First-principles data

wurtzite AlN in P63mc, C on N's site next to Zr on Al's site, charge +1, spin 1/2, about C3v symmetry, nucleus: Al with 4 N at 1.89 Å, 4.26 Å from the atom with the most spin, mean of 6 alike by DFT-HSE06 → quadrupole coupling constant CQ(²⁷Al) 1.09 MHz, η 0.71, N↑ − N↓ in the atom's Voronoi cell 0.002 electrons, p-projected spin magnetization within the atom's PAW sphere 0.001 electrons, integrated d spin density inside the atomic PAW sphere 0.001 electrons